[r2SCAN+rVV10] La2ZnSe4 (space group Fd-3m): shortest Zn–Se bond length = 2.52 Å, shortest La–Se bond length = 3.00 Å
[DFT-r2SCAN] La3In3Al (space group C2/m): shortest In–Al bond length = 2.80 Å, nearest-neighbour spacing d(In–In) = 2.92 Å, shortest La–In bond length = 3.35 Å
[DFT-r2SCAN] LiAgCl2 (space group P-4m2): shortest Li–Cl bond length = 2.37 Å, shortest Ag–Cl bond length = 2.59 Å
[DFT-r2SCAN] HfFeB3 (space group Cmcm): nearest-neighbour spacing d(B–B) = 1.78 Å, shortest Fe–B bond length = 2.08 Å, shortest Hf–B bond length = 2.46 Å
[DFT-r2SCAN] Ba2In2Sn2As (space group C2/m): shortest In–As bond length = 2.70 Å, nearest-neighbour spacing d(Sn–Sn) = 2.98 Å, shortest Ba–As bond length = 3.18 Å
[DFT-r2SCAN] RbNiNpS4 (space group P21/m): shortest Ni–S bond length = 2.16 Å, shortest Np–S bond length = 2.60 Å, shortest Rb–S bond length = 3.26 Å
[DFT-r2SCAN] Li3Nd2YSe6 (space group C2/m): shortest Li–Se bond length = 2.82 Å, shortest Y–Se bond length = 2.87 Å, shortest Nd–Se bond length = 2.95 Å
[DFT-r2SCAN] MnPt2Al4 (space group R-3m): shortest Pt–Al bond length = 2.52 Å, shortest Mn–Al bond length = 2.67 Å